At the RPBE at r²SCAN's lattice level, a sulfur–boron defect pair (S_N–B_Ga) in GaN (q = +1, point group Cs) shows a ⟨d(B–N)⟩ over 3 N neighbors of the defect B of 1.590 Å.